Relaxed structures from a DFT study of atomic H adsorbed on Si-terminated Mo3Si(110) precovered with 11.8 N per nm²

They can include metastable forms and reference structures, such as a clean host or a free molecule. Learned potentials proposed many of the starting structures, and made any amorphous part.

A slab (HMo48N16Si24), relaxed in rev-vdW-DF2 with the first 32 atoms held:
89
Lattice="11.9807 0 0 -3.9936 11.2955 0 0 0 22.5" pbc="T T F"
Si 5.99 0 6
Si 9.984 1.412 6
Si 1.997 2.824 6
Si 5.99 4.236 6
Si -1.997 5.648 6
Si 1.997 7.06 6
Si 5.99 8.472 6
Si -1.997 9.884 6
Mo 0.499 0.706 6.865
Mo 3.494 0.706 6.865
Mo -0.499 3.53 6.865
Mo 8.486 3.53 6.865
Mo 4.493 6.354 6.865
Mo 7.488 6.354 6.865
Mo 0.499 9.178 6.865
Mo 3.494 9.178 6.865
Mo 7.987 0.706 7.729
Mo 5.99 2.118 7.729
Mo 3.994 3.53 7.729
Mo 1.997 4.942 7.729
Mo 0 6.354 7.729
Mo -1.997 7.766 7.729
Mo 7.987 9.178 7.729
Mo 5.99 10.589 7.729
Mo 1.498 2.118 8.594
Mo 10.483 2.118 8.594
Mo 6.489 4.942 8.594
Mo 9.485 4.942 8.594
Mo 2.496 7.766 8.594
Mo 5.491 7.766 8.594
Mo -1.498 10.589 8.594
Mo 1.498 10.589 8.594
Si 4.001 1.463 9.407
Si 7.994 2.77 9.408
Si -0.024 4.276 9.434
Si 3.924 5.614 9.446
Si 4.049 9.889 9.414
Si 7.962 11.274 9.446
Si 7.99 7.073 9.451
Si -0.031 8.48 9.499
Mo 6.576 0.75 10.32
Mo 5.49 3.473 10.334
Mo 9.521 0.599 10.429
Mo 1.426 6.263 10.365
Mo -1.446 6.417 10.38
Mo -2.54 9.119 10.395
Mo 2.524 3.594 10.464
Mo 6.557 9.127 10.626
Mo 1.963 0.782 11.007
Mo 7.948 4.889 11.015
Mo 5.924 6.245 11.009
Mo 3.961 7.774 11.047
Mo 1.994 9.202 11.036
Mo -0.003 2.271 11.095
Mo 9.864 3.438 11.087
Mo 0.035 10.784 11.066
N 8.18 9.228 12.018
Mo 7.489 2.138 12.119
Mo 4.538 2.206 12.133
Mo 4.324 10.48 12.124
Mo 8.45 7.282 12.245
Mo 3.413 5.203 12.348
N -1.521 6.581 12.419
Mo 7.61 11.084 12.36
Mo -0.471 8.285 12.474
N 5.21 8.728 12.454
N 2.846 3.164 12.621
Mo -0.031 5.157 12.579
Si 1.941 7.205 12.767
Si 6.447 4.522 13.017
N 5.308 5.871 13.119
Si 1.858 10.613 13.129
N 4.393 0.236 13.244
N 1.556 0.626 13.165
N 9.247 2.881 13.226
N 8.061 5.356 13.175
N 1.481 8.848 13.234
Si 10.693 1.995 13.296
N 0.136 3.042 13.259
Si 6.143 7.495 13.316
Si -1.164 10.774 13.304
N 7.337 0.142 13.444
N 6.045 2.905 13.43
Si 9.615 4.593 13.486
N 1.822 5.593 13.508
Si 1.686 2.352 13.649
N 10.747 0.38 13.856
N -1.296 9.176 13.858
H 2.078 2.441 15.081

A slab (HMo48N16Si24), relaxed in rev-vdW-DF2 with the first 32 atoms held:
89
Lattice="11.9807 0 0 -3.9936 11.2955 0 0 0 22.5" pbc="T T F"
Si 5.99 0 6
Si 9.984 1.412 6
Si 1.997 2.824 6
Si 5.99 4.236 6
Si -1.997 5.648 6
Si 1.997 7.06 6
Si 5.99 8.472 6
Si -1.997 9.884 6
Mo 0.499 0.706 6.865
Mo 3.494 0.706 6.865
Mo -0.499 3.53 6.865
Mo 8.486 3.53 6.865
Mo 4.493 6.354 6.865
Mo 7.488 6.354 6.865
Mo 0.499 9.178 6.865
Mo 3.494 9.178 6.865
Mo 7.987 0.706 7.729
Mo 5.99 2.118 7.729
Mo 3.994 3.53 7.729
Mo 1.997 4.942 7.729
Mo 0 6.354 7.729
Mo -1.997 7.766 7.729
Mo 7.987 9.178 7.729
Mo 5.99 10.589 7.729
Mo 1.498 2.118 8.594
Mo 10.483 2.118 8.594
Mo 6.489 4.942 8.594
Mo 9.485 4.942 8.594
Mo 2.496 7.766 8.594
Mo 5.491 7.766 8.594
Mo -1.498 10.589 8.594
Mo 1.498 10.589 8.594
Si 3.995 1.46 9.401
Si 7.99 2.768 9.409
Si -0.019 4.266 9.431
Si 3.93 5.616 9.436
Si 7.994 7.068 9.445
Si 4.037 9.89 9.416
Si -0.035 8.475 9.495
Si 7.985 11.281 9.464
Mo 6.544 0.757 10.336
Mo 5.504 3.478 10.346
Mo 1.409 6.267 10.348
Mo 9.502 0.604 10.413
Mo -1.437 6.383 10.377
Mo -2.533 9.101 10.391
Mo 2.52 3.619 10.453
Mo 6.556 9.137 10.616
Mo 7.959 4.883 11.019
Mo 5.95 6.245 10.999
Mo 1.99 9.187 11.031
Mo 1.994 0.841 11.106
Mo -0.038 2.261 11.095
Mo 9.863 3.433 11.1
Mo 3.969 7.755 11.055
Mo 0.018 10.763 11.075
N 8.192 9.196 11.999
Mo 7.511 2.107 12.125
Mo 4.335 10.475 12.119
Mo 4.595 2.222 12.2
Mo 3.461 5.251 12.236
N 2.656 2.631 12.342
Mo 8.492 7.26 12.257
Mo 7.582 11.044 12.318
N -1.509 6.517 12.417
Mo -0.449 8.219 12.444
N 5.22 8.715 12.454
Mo -0.033 5.088 12.562
Si 1.945 7.198 12.753
Si 6.458 4.505 13.012
N 5.343 5.858 13.118
Si 1.842 10.606 13.115
N 9.235 2.873 13.228
N 8.078 5.336 13.177
N 1.495 8.834 13.23
N 4.35 0.188 13.263
N 1.475 0.432 13.253
Si 10.648 1.944 13.284
N 0.114 2.96 13.291
Si 6.167 7.477 13.303
Si -1.182 10.654 13.329
N 7.316 0.149 13.423
N 1.933 5.549 13.425
N 6.044 2.897 13.457
Si 9.628 4.578 13.534
Si 1.615 2.161 13.65
N 10.649 0.311 13.79
N -1.281 9.05 13.867
H 2.143 2.404 15.018

A slab (Mo48N16Si24), relaxed in rev-vdW-DF2 with the first 32 atoms held:
88
Lattice="11.9807 0 0 -3.9936 11.2955 0 0 0 22.5" pbc="T T F"
Si 5.99 0 6
Si 9.984 1.412 6
Si 1.997 2.824 6
Si 5.99 4.236 6
Si -1.997 5.648 6
Si 1.997 7.06 6
Si 5.99 8.472 6
Si -1.997 9.884 6
Mo 0.499 0.706 6.865
Mo 3.494 0.706 6.865
Mo -0.499 3.53 6.865
Mo 8.486 3.53 6.865
Mo 4.493 6.354 6.865
Mo 7.488 6.354 6.865
Mo 0.499 9.178 6.865
Mo 3.494 9.178 6.865
Mo 7.987 0.706 7.729
Mo 5.99 2.118 7.729
Mo 3.994 3.53 7.729
Mo 1.997 4.942 7.729
Mo 0 6.354 7.729
Mo -1.997 7.766 7.729
Mo 7.987 9.178 7.729
Mo 5.99 10.589 7.729
Mo 1.498 2.118 8.594
Mo 10.483 2.118 8.594
Mo 6.489 4.942 8.594
Mo 9.485 4.942 8.594
Mo 2.496 7.766 8.594
Mo 5.491 7.766 8.594
Mo -1.498 10.589 8.594
Mo 1.498 10.589 8.594
Si 3.997 1.458 9.409
Si 7.992 2.77 9.408
Si -0.029 4.275 9.436
Si 3.93 5.623 9.438
Si 4.049 9.888 9.413
Si 7.988 7.072 9.451
Si -0.031 8.478 9.499
Si 7.969 11.277 9.459
Mo 6.571 0.747 10.322
Mo 5.487 3.472 10.333
Mo 9.512 0.603 10.426
Mo 2.532 3.6 10.427
Mo 1.429 6.26 10.365
Mo -1.447 6.414 10.379
Mo -2.539 9.115 10.391
Mo 6.552 9.134 10.625
Mo 7.942 4.887 11.016
Mo 5.921 6.241 11.008
Mo 3.962 7.772 11.047
Mo 1.993 9.198 11.036
Mo 1.965 0.791 11.05
Mo -0.006 2.264 11.09
Mo 9.86 3.444 11.086
Mo 0.036 10.778 11.071
N 8.183 9.217 12.014
Mo 7.483 2.14 12.121
Mo 4.534 2.203 12.134
Mo 4.324 10.479 12.123
Mo 8.45 7.274 12.246
Mo 3.405 5.185 12.342
Mo 7.613 11.072 12.348
N -1.528 6.576 12.419
Mo -0.465 8.275 12.47
N 5.212 8.726 12.451
N 2.834 3.148 12.573
Mo -0.04 5.147 12.573
Si 1.936 7.188 12.768
Si 6.439 4.518 13.018
N 5.299 5.866 13.116
Si 1.86 10.603 13.132
N 4.394 0.225 13.25
N 1.537 0.582 13.156
N 9.232 2.88 13.224
N 0.11 3.037 13.216
N 8.053 5.353 13.177
N 1.486 8.835 13.232
Si 10.669 1.981 13.278
Si 6.139 7.488 13.312
Si -1.16 10.755 13.316
N 7.337 0.138 13.444
N 6.042 2.9 13.433
Si 9.607 4.589 13.492
N 1.82 5.565 13.508
Si 1.669 2.353 13.693
N 10.734 0.371 13.839
N -1.287 9.154 13.861
